Simulation summary

We ran DFT-HSE06 on ZnCdMgSe3 [P3m1] and found that its theoretical band gap is 2.0 eV. When RbCdSb [P63/mmc] (on the lattice of CsCdSb) is calculated with LC-ωPBE, the theoretical band gap is 4.7 eV. We ran DFT-HSE06 on GaAl3As2PSb [Pm] and found that its theoretical band gap is 0.9 eV. We ran HSE06@PBE on CdMgSSe [P3m1] (under an applied pressure of 1.5 GPa) and found that its theoretical band gap is 2.8 eV. We ran DFT-PBEsol on In4AuCuSc6 [I4/mmm] ((001) plane strained biaxially by +3%, remaining dimensions unchanged) and found that its theoretical band gap is 0.0 eV. We ran HISS+SOC on TeI3 [Cm] and found that its theoretical band gap is 1.7 eV. When BiSb3S4Te2 [Cm] (uniaxial strain ∥ [010]: +1%) is calculated with HSE06+D3(BJ), the theoretical band gap is 0.9 eV. When AlB2N3 [I-4m2] is calculated with DFT-HSE06, the theoretical band gap is 4.6 eV. We ran DFT-HSE06 on In2Al2PSb3 [P-4m2] and found that its theoretical band gap is 1.1 eV. When InGa3Sb4 [R3m] is calculated with CAM-B3LYP, the theoretical band gap is 2.4 eV. Measurements on Ga0.75In0.25Sb (alloy, F-43m) find a band gap of 0.5 eV (polycrystal, 300 K, electrical and optical). When CsNaAg2Se2 [P-3m1] is calculated with TPSSh, the theoretical band gap is 0.9 eV. When AlPd2La [Pmmn] (cell parameters taken from SrPd2Al) is calculated with HSE12s+SOC, the theoretical band gap is 0.0 eV. We ran DFT (LDA) on MgZnO2 [R3m] (at 4 GPa) and found that its theoretical band gap is 1.7 eV. As measured, Mg0.5Zn0.5O (alloy) has a band gap of 4.5 eV (film). We ran revM06 on cristobalite-type germania [P41212] ((100) in-plane biaxial strain of -0.5%) and found that its theoretical band gap is 7.6 eV. Experiment gives unstrained GeO2 (rutile, P42/mnm) a band gap of 4.68 eV. We ran HSE03 on Al3Ge [Fm-3m] and found that its theoretical band gap is 0.0 eV. We ran PBE0+SOC on NaIn2I3 [Immm] and found that its theoretical band gap is 2.7 eV. When Pb3SnIr2 [Pn-3m] (+3% [001]/[110] shear strain) is calculated with DFT-HSE06, the theoretical band gap is 0.0 eV. When MgLaCuZn [F-43m] (on the lattice of MgScCuZn) is calculated with N12-SX, the theoretical band gap is 0.0 eV. When AlGaMgSeS2Te [P1] is calculated with HSE12, the theoretical band gap is 3.3 eV. When Ag3CuGe2S4Te2 [P1] is calculated with PBE0-1/3+SOC, the theoretical band gap is 2.3 eV. When Zn2Al [P-3m1] is calculated with DFT-HSE06, the theoretical band gap is 0.0 eV. When wurtzite magnesium telluride [P63mc] (+1.5% [11-20]/[0001] shear strain) is calculated with DFT-HSE06, the theoretical band gap is 3.3 eV. In experiments on unstrained MgTe (β, wurtzite, P63mc), the band gap is 3.49 eV (direct). When GaSe (gallium selenide) [C2/m] (cell parameters taken from GaTe) is calculated with HSEsol, the theoretical band gap is 1.3 eV. Experiment gives unstrained GaSe (phase not stated) a band gap of 2.0 eV. We ran r2SCAN+D3(BJ) on Au4H4SeS3 [Cm] (-2.4% biaxial strain in the (100) plane, other dimensions held) and found that its theoretical band gap is 1.6 eV. When AuPd2RhMg4 [R-3m] (uniaxial strain ∥ [0001]: -1%) is calculated with r2SCAN+SOC, the theoretical band gap is 0.0 eV. When Cr3Si (trichromium silicide) [Fm-3m] (+1.6% strain along [001], no Poisson relaxation) is calculated with DFT-r2SCAN (remark: doubtful), the theoretical band gap is 0.0 eV. In the lab, unstrained Cr3Si (A15, Pm-3n) shows a band gap of 0 eV (metallic, no gap). When BiInCl6 [P312] is calculated with HSE06+D3, the theoretical band gap is 4.5 eV. We ran DFT-HSE06 on Nb3Mo2N5 [P-6m2] and found that its theoretical band gap is 0.0 eV. When InLuY2Mg2 [P-3m1] ((0001) plane strained biaxially by +1.5%, remaining dimensions unchanged) is calculated with BLYP, the theoretical band gap is 0.0 eV. We ran rVV10 on TiZr2SSe5 [Cm] (under an applied pressure of 1 GPa) and found that its theoretical band gap is 0.0 eV. When ordered Na0.5Li1.5S [P-4m2] is calculated with DFT-HSE06, the theoretical band gap is 4.5 eV. When TiNiGa [P-62m] (+0.5% biaxial strain in the (10-10) plane) is calculated with DFT-HSE06, the theoretical band gap is 0.0 eV.